First-principles data

Task: estimate the r2SCAN meta-GGA result for NaCd$_2$F$_5$ (Cmcm, No. 63).
Answer: ⟨q$_{Bader}$⟩(Na) 0.91 e, ⟨q$_{Bader}$⟩(Cd) 1.50 e and ⟨q$_{Bader}$⟩(F) -0.78 e